Simulation summary

crystal  space group  case  method  remark  E_f [eV]
Ca2Si3Zn6  No. 157  neutral silicon antisite on the zinc site (4-fold site), vs. pure elements, 33 atoms/cell  HSE06  doubtful: it includes the strain energy of another functional's geometry  0.29
AsH2MnO5  No. 15  neutral arsenic antisite on the manganese site, vs. pure elements, 36 atoms/cell  HSE06  not the ground state  3.87